Simulation summary

- T′-praseodymium cuprate in I4/mmm, no. 139, +1% biaxial strain in the (001) plane: r2SCAN magnetic moment per atom 0.54 μB per atom
- Cu2S in Pn-3m, +1.5% biaxial strain in the (001) plane: B3PW91 calculated band gap 2.55 eV [measured: unstrained Cu2S (chalcocite, P21/c): band gap = 1.2 eV (direct)]
- HfWN2 in P4/mmm, no. 123: PBE density of states N(E) averaged over approximately EF ± 0.2 eV 0.544 states/eV per atom, avg. Fermi velocity vF 6.135 10⁵ m/s
- ordered MnS0.5Se0.5 in C222, no. 21: PET-OMat-S (machine-learned potential) (remark: doubtful) ΔHf -0.44 eV per atom